{"formula": "Ca3Ti2Si3O12", "sg": "Ia-3d", "xc": "r²SCAN", "mean atomic volume [A^3/atom]": 11.2}
{"formula": "CaMg(PO4)F", "sg": "C2/c", "xc": "r²SCAN", "mean atomic volume [A^3/atom]": 11.4}
{"formula": "Pd3LaSe4", "sg": "Pm-3n", "xc": "r²SCAN", "mean atomic volume [A^3/atom]": 22.2}
{"formula": "Zn4La3Ge4", "sg": "Immm", "xc": "r²SCAN", "mean atomic volume [A^3/atom]": 21.3}